Calculated properties

PBEsol gives Cd2Mg2S3Te (space group Pmmm) a density of states within about 0.2 eV of the Fermi level of 0.086 states/eV per atom.
In the lab, unstrained CdAl2S4 (tetragonal, I-4) shows a band gap of 4.2 eV (approximate). revPBE predicts that CdAl2S4 (space group Fd-3m) (on the lattice of ZnAl2S4) has a theoretical smallest direct gap of 2.704 eV.
PBEsol gives cubic CsCdCl3 (biaxial ε_∥ = -3%, (001) plane) an energy relative to the unstrained cell of 13.16 meV/atom and a mean in-plane stress, positive in tension of -2.608 GPa.
PBE+U gives NaNi3F7 (space group Imma) a net magnetic moment of 0.00 μB per atom.